Calculated properties

When interstitial Cr diffusion in hexagonal TaN in P-62m is calculated with RPBE on r2SCAN geometries (remark: not checked against measurements; may not be converged with the cell's size; a lower path may be missing), the solution energy at the highest saddle (against bulk Cr) is 8.57 eV.